## dissociation of adsorbed CCHCH(O)CHCHC into adsorbed CCHCHC(O)CHC and H on Ru(10-15)
harmonic transition-state theory on optB88-vdW//rev-vdW-DF2 results
remark: the same calculation in rev-vdW-DF2 missed its lab check on barriers
log10 k_f(200 °C) in s⁻¹: 4.4
log10 k_f(300 °C) in s⁻¹: 6.0
log10 k_f(400 °C) in s⁻¹: 7.2
log₁₀(k_−1/s⁻¹), reverse step, per site with θ = 1 for each reacting adsorbate, T = 300 °C: -1.4

## CH3CCCCH2* + O* → CH3CCCCH* + OH* step on the (110) surface of Mo
harmonic transition-state theory on RPBE//rev-vdW-DF2 results
200 °C forward rate constant per site at unit coverages, log10(k/s⁻¹): -0.5
300 °C forward rate constant per site at unit coverages, log10(k/s⁻¹): 1.8
400 °C forward rate constant per site at unit coverages, log10(k/s⁻¹): 3.5
log₁₀(k_−1/s⁻¹), reverse step, per site with θ = 1 for each reacting adsorbate, T = 300 °C: 6.7

## reaction Si2H6* → 2 SiH3* on Si-terminated tetragonal MoSi2(112) precovered with 12.1 O per nm², surface cell area 1.24 nm²
harmonic transition-state theory on RPBE//rev-vdW-DF2 results
remark: the surface itself rearranges; the layer has a lower arrangement that the search missed; the layer rearranges into a lower form than its reference; may include a further rebuilding of the surface; only an estimate, as no saddle converged
log10 k_f(200 °C) in s⁻¹: -16.8
log10 k_f(300 °C) in s⁻¹: -11.8
log10 k_f(400 °C) in s⁻¹: -8.3
log₁₀(k_−1/s⁻¹), reverse step, per site with θ = 1 for each reacting adsorbate, T = 300 °C: -4.0

## decomposition of adsorbed CCCCC to adsorbed CCCC and adsorbed atomic carbon on the Ir(211) surface
harmonic transition-state theory on optB88-vdW//rev-vdW-DF2 results
remark: the same calculation in rev-vdW-DF2 missed its lab check on barriers
log10 k_f(200 °C) in s⁻¹: -1.9
log10 k_f(300 °C) in s⁻¹: 0.7
log10 k_f(400 °C) in s⁻¹: 2.5
log₁₀(k_−1/s⁻¹), reverse step, per site with θ = 1 for each reacting adsorbate, T = 300 °C: 0.8

## reaction hfac* → CHC(CF3)O* + CF3CO* on Rh(111), hfac: hexafluoroacetylacetonate
harmonic transition-state theory on RPBE//rev-vdW-DF2 results
log10 k_f(200 °C) in s⁻¹: 7.7
log10 k_f(300 °C) in s⁻¹: 8.7
log10 k_f(400 °C) in s⁻¹: 9.5
log₁₀(k_−1/s⁻¹), reverse step, per site with θ = 1 for each reacting adsorbate, T = 300 °C: 4.8

## decomposition of chemisorbed or physisorbed ScBr2 to surface-bound ScBr and Br on Al/Sc-terminated Al3Sc(111)
harmonic transition-state theory on optB88-vdW//rev-vdW-DF2 results
remark: the same calculation in rev-vdW-DF2 missed its lab check on barriers
log10 k_f(200 °C) in s⁻¹: 2.6
log10 k_f(300 °C) in s⁻¹: 4.3
log10 k_f(400 °C) in s⁻¹: 5.5
log₁₀(k_−1/s⁻¹), reverse step, per site with θ = 1 for each reacting adsorbate, T = 300 °C: 11.8

## decomposition PH2* → PH* + H* over MnP-structured RhSi (011), Si termination, axes b < a < c
harmonic transition-state theory on rev-vdW-DF2 results
remark: this method missed its lab check on barriers
log10 k_f(200 °C) in s⁻¹: 8.9
log10 k_f(300 °C) in s⁻¹: 9.7
log10 k_f(400 °C) in s⁻¹: 10.2
log₁₀(k_−1/s⁻¹), reverse step, per site with θ = 1 for each reacting adsorbate, T = 300 °C: 8.1

## scission of surface-bound Ir(CH2CHCH2)2(CH2CHCH) into surface-bound Ir(CH2CHCH2)2 and CH2CHCH on the Al/Ir termination of IrAl(110)
harmonic transition-state theory on optB88-vdW//rev-vdW-DF2 results
remark: the same calculation in rev-vdW-DF2 missed its lab check on barriers
log10 k_f(200 °C) in s⁻¹: 8.2
log10 k_f(300 °C) in s⁻¹: 9.1
log10 k_f(400 °C) in s⁻¹: 9.7